Simulation summary

BKS (force field) run on orthorhombic tridymite (SiO2) (C2221), +5.4% shear strain between [001] and [100] finished: strain energy = 3.772 meV per atom, shear stress component = 1.527 GPa
PET-OMAD-S+D3(BJ) (machine-learned potential) run on tin scandium telluride (SnSc6Te10) (R-3m, rhombohedral), +3% equibiaxial strain in (0001), other strain components zero finished: strain energy = 14.43 meV per atom, direction-averaged in-plane stress σip (positive for tension) = 2.657 GPa
r2SCAN run on Sc6Ru4FeCo intermetallic (P4/mmm, tetragonal), uniaxial [100] strain of +2% (remark: doubtful) finished: strain energy = 5.480 meV per atom, axial stress under uniaxial loading (tensile positive) = 2.056 GPa
r2SCAN+rVV10 run on molybdenum tungsten oxide (Mo3WO12) (Cm, monoclinic), (001) plane strained biaxially by +2% finished: strain energy = 7.466 meV per atom, direction-averaged in-plane stress σip (positive for tension) = 4.808 GPa
r2SCAN+D3(BJ) run on C4H5NO4S (P-1, triclinic), (100) plane strained biaxially by +2% finished: strain energy = 0.306 meV per atom, direction-averaged in-plane stress σip (positive for tension) = 0.279 GPa
MACE-MPA-0 (machine-learned potential) run on calcium oxide (CaO), (110) plane strained biaxially by -1.2% finished: strain energy = 3.015 meV per atom, direction-averaged in-plane stress σip (positive for tension) = -2.896 GPa
PBEsol run on strontium scandium oxide (Sr2Sc2O5) (P4/mmm, tetragonal), uniaxial [100] strain of -1% finished: strain energy = 0.044 meV per atom, axial stress under uniaxial loading (tensile positive) = -0.102 GPa
TPSS run on Tl3AsSe3 (R3m, rhombohedral), uniaxial [1-100] strain of +1.5% finished: strain energy = 0.155 meV per atom, axial stress under uniaxial loading (tensile positive) = 0.155 GPa
PET-MAD-S 1.6 (machine-learned potential) run on AuAg8 (I4/mmm), +1.5% biaxial strain in the (001) plane, other dimensions held finished: strain energy = 4.473 meV per atom, direction-averaged in-plane stress σip (positive for tension) = 2.623 GPa
SG4 run on Al4In2P3Sb3 (P3m1, trigonal), (0001) plane strained biaxially by -2% finished: strain energy = 7.853 meV per atom, direction-averaged in-plane stress σip (positive for tension) = -2.485 GPa
SG4 run on AuCu intermetallic (Pm-3m, cubic), (001) plane strained biaxially by +1.2% (remark: doubtful: the k-mesh, or the interpolation on it, may be too coarse) finished: strain energy = -1.086 meV per atom
r2SCAN run on NbRuFeIn intermetallic (F-43m, cubic), (001) plane strained biaxially by +1.5% finished: strain energy = 7.724 meV per atom, direction-averaged in-plane stress σip (positive for tension) = 5.382 GPa
optPBE-vdW run on Ga2In2PSb3 (P3m1, trigonal), (0001) plane strained biaxially by -2.4% finished: strain energy = 10.30 meV per atom, direction-averaged in-plane stress σip (positive for tension) = -2.244 GPa
r2SCAN run on CsIO3 (R3m), -0.8% biaxial strain in the (0001) plane finished: strain energy = 0.660 meV per atom, direction-averaged in-plane stress σip (positive for tension) = -0.461 GPa
PET-OMat-S (machine-learned potential) run on Cu3AsTe4 (Pmn2_1, orthorhombic), +1.5% equibiaxial strain in (001), other strain components zero finished: strain energy = 4.291 meV per atom, direction-averaged in-plane stress σip (positive for tension) = 1.638 GPa
PET-OMat-S (machine-learned potential) run on rubidium potassium silver antimonide (Rb2KAg3Sb2) (R-3m, rhombohedral), +2% equibiaxial strain in (10-10), other strain components zero finished: strain energy = 3.321 meV per atom, direction-averaged in-plane stress σip (positive for tension) = 0.725 GPa